Simulation summary

formula; case; method; remark; result
0.25 ML O(hcp)/Ru(0001)-(2×2); C atom (bonded to 3 H and Hf, and to Ru of the surface) of intact adsorbed HfCp2Me2, adsorbed at a surface density of 0.99 × 10¹⁴ per cm²; RPBE ΔSCF on r2SCAN+rVV10 geometries; "not checked against measurements; at best metastable, as a reacted form is lower"; core-level C 1s binding-energy shift (relative to C bonded to 3 H and Hf in gaseous HfCp2Me2, after adding the adsorbate-free surface's work function) 0.65 eV
surface-hydroxylated m-HfO2(-111) (2.3 OH_t and 2.3 OH_br per nm²); "C atom (in C6H16HfN2; bonded to 3 H and C; C-C 1.53 Å) of the adsorbed product of the step O-H* + O-Hf(NEtMe)3* → (O)2Hf(NEtMe)2* + HNEtMe (earlier: Hf(NEtMe)4 binds at O-H and loses NEtMe as HNEtMe), adsorbed at a surface density of 0.76 × 10¹⁴ per cm²"; PBEsol ΔSCF on r2SCAN+rVV10 geometries; "not checked against measurements; the product may have lower forms"; core-level C 1s binding-energy shift (relative to C bonded to 3 H and C in gaseous Hf(NEtMe)4) -0.62 eV
hydroxylated (0001) surface of α-Al2O3 with a bridging OH density of 15.3 nm⁻²; "C atom (in a molecule with no bond to the surface; bonded to O and 2 C; one of 2 alike) of intact adsorbed acetylacetone (enol), adsorbed at a surface density of 0.73 × 10¹⁴ per cm²"; HSE06 ΔSCF on r2SCAN+rVV10 geometries; "not checked against measurements; less sure, as electrons probably drifted into a level that the hole pulls down"; core-level C 1s binding-energy shift (relative to C bonded to O and 2 C in gaseous Hacac, 1.25, 1.43 and 1.50 Å from its heavy neighbours) -0.86 eV
adsorbate-free Cu(111); C atom (bonded to O and 2 C) of intact adsorbed acetone, adsorbed at a surface density of 1.14 × 10¹⁴ per cm²; PBEsol ΔSCF on r2SCAN+rVV10 geometries; not checked against measurements; core-level C 1s binding-energy shift (relative to C bonded to O and 2 C in gaseous acetone, after adding the adsorbate-free surface's work function) -2.71 eV
adsorbate-free CoSi2(111) cut to expose an intact Si-Co-Si sandwich layer; "C atom (bonded to 3 H and Al; one of 2 alike) of intact adsorbed AlMe2(OiPr), adsorbed at a surface density of 0.91 × 10¹⁴ per cm²"; RPBE ΔSCF on r2SCAN+rVV10 geometries; "not checked against measurements; at best metastable, as a reacted form is lower"; core-level C 1s binding-energy shift (relative to C bonded to 3 H and Al in gaseous AlMe2(OiPr), after adding the adsorbate-free surface's work function) -1.78 eV
adsorbate-free Pt(111); "C atom (in C8H10O2Ru; bonded to 3 C and Ru; one of 2 alike) of the adsorbed product of the step Ru(dmbd)(CO)3 → Ru(dmbd)(CO)2* + CO* (dmbd = 2,3-dimethylbutadiene), adsorbed at a surface density of 0.94 × 10¹⁴ per cm²"; RPBE ΔSCF on r2SCAN+rVV10 geometries; "not checked against measurements; the program warned about the relaxation's electronic state; the product may have lower forms; a charge-transfer final state, so the main line may lie higher"; core-level C 1s binding-energy shift (relative to C bonded to 3 C and Ru in gaseous Ru(dmbd)(CO)3, after adding the adsorbate-free surface's work function) -0.79 eV
adsorbate-free Rh(111); "C atom (in C5H5Ru; bonded to H, 2 C and Ru; one of 5 alike) of the adsorbed product of the step RuCp2 → Ru(C5H5)* + C5H5*, adsorbed at a surface density of 1.01 × 10¹⁴ per cm²"; RPBE ΔSCF on r2SCAN+rVV10 geometries; "not checked against measurements; the product may have lower forms"; core-level C 1s binding-energy shift (relative to C bonded to H, 2 C and Ru in gaseous RuCp2, after adding the adsorbate-free surface's work function) -0.54 eV
dehydrated amorphous SiO2 with strained, exposed Si sites and 1.4 free OH/nm²; "C atom (bonded to 3 H and C; 2.8 Å above the adsorbate-free surface's top heavy atom) of intact adsorbed SiMe3(NEt2), adsorbed at a surface density of 0.69 × 10¹⁴ per cm²"; PBEsol ΔSCF on r2SCAN+rVV10 geometries; "not checked against measurements; one small patch, and a learned potential made the glass; the surface is metastable, as it has a lower form"; core-level C 1s binding-energy shift (relative to C bonded to 3 H and C in gaseous SiMe3(NEt2)) 1.09 eV